The (010) surface of ordered Mg₀.₅Hg₀.₅S in No. 8 (4.1 Å thick) was studied in sX-LDA, where its ionization energy equals 6.82 eV.

An ultrathin sheet of BiSbTe₂Se was studied in PBEsol+D3, where its ionization energy equals 5.21 eV.

Within WC, the (100) surface of Ba2Bi in I4/mmm (5.2 Å film) is found to have an ionization energy of 0.00 eV.

The (100) surface of Cu2ZrS3 in C2/m (9.1 Å film) was studied in HISS, where its ionization energy equals 6.04 eV.

An ultrathin sheet of ordered InSe₀.₅S₀.₅ in No. 186 (thickness of 2 layers) was studied in PBEsol+D3(BJ), where its ionization energy equals 5.77 eV.

The (010) surface of SrSbS2I in P21/m (15.7 Å film) was studied in HISS, where its ionization energy equals 5.90 eV.

The (101) surface of ZnBaSe₂ in No. 84 (8.5 Å thick) was studied in HSE06 hybrid DFT, where its ionization energy equals 5.98 eV.

The (010) surface of double perovskite YSr₂SbO₆ (5.9 Å thick) was studied in SG4, where its ionization energy equals 4.73 eV.

Within DFT (PBEsol), the (110) surface of half-Heusler CdNaAs (4.6 Å thick) is found to have an ionization energy of 3.42 eV.

Within rev-vdW-DF2, the (110) surface of anti-PbCl2-type Cs₂S (13.5 Å thick) is found to have an ionization energy of 2.83 eV.

Within HSE06 hybrid DFT, the (110) surface of TiNaCs₂F₆ in No. 225 (6.2 Å thick) is found to have an ionization energy of 4.04 eV.

Within HSE12s, an ultrathin sheet of RuAg₂Br₆ is found to have an ionization energy of 6.95 eV.

Within HISS, the (100) surface of Ba2MgS2I2 in I4/mmm (12.4 Å film) is found to have an ionization energy of 5.29 eV.

Within r2SCAN+D4, the (100) surface of MgZn2S3 in I-4m2 (7.7 Å film) is found to have an ionization energy of 6.50 eV.

The (010) surface of BaN₆ in No. 11 (10.8 Å thick) was studied in MS1, where its ionization energy equals 5.28 eV.

Within HSE06 hybrid DFT, an ultrathin sheet of SnMgGe₂O₆ in No. 146 (thickness of 3 layers) (remark: doubtful) is found to have an ionization energy of 6.52 eV.

The (110) surface of SnPo in No. 216 (10.2 Å thick) was studied in HSE12 (remark: doubtful: this k-mesh is coarse for a metal), where its ionization energy equals 5.15 eV.

Within PBEsol+D3, the (100) surface of PbSr₄Se₅ in No. 87 (19.6 Å thick) is found to have an ionization energy of 4.14 eV.

A neutral Br vacancy (next to 3 Ge) in a sheet of PbGe2Br6 (27-atom cell) was studied in HISS, where its ionization energy equals 5.15 eV.

Within HSE06 hybrid DFT, the (100) surface of RbO₄Br in No. 62 (14.1 Å thick) is found to have an ionization energy of 8.16 eV.

The (11-20) surface of KLi2As in R-3m (11.0 Å film) was studied in MS2, where its ionization energy equals 3.69 eV.

Within HSEsol, the (010) surface of Be2CdSe3 in Fdd2 (5.8 Å film) is found to have an ionization energy of 6.23 eV.

The (11-20) surface of SrGeF in R-3m (8.1 Å film) was studied in r2SCAN meta-GGA, where its ionization energy equals 3.26 eV.

Within r2SCAN meta-GGA, the (101) surface of AlTlPo₂ in No. 140 (8.1 Å thick) is found to have an ionization energy of 5.01 eV.